r2SCAN molecular dynamics run on H-terminated Si(100)-(2×1) (initially one H per dimer atom) with 5.1 H atoms per nm² replaced by Cl, recoil ejection of SiCl from the surface, 9.554 eV of recoil energy imparted along the outward normal to the entire SiCl moiety, attached via 3 Si–Si bonds with its Si lying 1.93 Å beneath the topmost atom, 1.18 nm² simulation cell, 0 K, single run finished: restoring force on SiCl at 9.71 fs = 3.45 eV/Å, restoring force on SiCl at 20.17 fs = 4.72 eV/Å, restoring force on SiCl at 33.78 fs = 3.91 eV/Å, restoring force on SiCl at 49.14 fs = 2.04 eV/Å, restoring force on SiCl at 68.94 fs = 1.54 eV/Å, restoring force on SiCl at 93.14 fs = 1.07 eV/Å